{"compound": "CrSiSe3", "space_group": "R-3", "method": "PBE0", "calculated band gap [eV]": 2.3}
{"compound": "monoclinic Sr4GeSeBr2", "space_group": "P2/m", "system": "on the lattice of Sr4GeSeI2", "method": "PBE0", "calculated band gap [eV]": 1.0}
{"compound": "tetragonal Ca2Ti2O5", "space_group": "P4/mmm", "system": "on the lattice of Sr2Ti2O5", "method": "DFT (PBEsol)", "calculated band gap [eV]": 0.0}
{"compound": "cubic PO2", "space_group": "Im-3", "method": "HSE06+D3(BJ)", "calculated band gap [eV]": 4.9}
{"compound": "VS2", "space_group": "R-3m", "method": "hybrid DFT (HSE06)", "remark": "not the ground state; doubtful", "calculated band gap [eV]": 0.0}
{"compound": "Ti3Sn2N5", "space_group": "C2/m", "system": "-3% biaxial strain in the (010) plane, other dimensions held", "method": "DFT (PBEsol)", "calculated band gap [eV]": 0.0}
{"compound": "Ti4AlN3", "space_group": "P63/mmc", "system": "+5.4% shear strain between [1-100] and [11-20]", "measured": "unstrained Ti4AlN3 (P63/mmc): band gap 0 eV (a metal, no gap)", "method": "DFT (r2SCAN)", "calculated band gap [eV]": 0.0}
{"compound": "tetragonal Al3Sc2In2N7", "space_group": "I4/mmm", "method": "hybrid DFT (HSE06)", "calculated band gap [eV]": 1.7}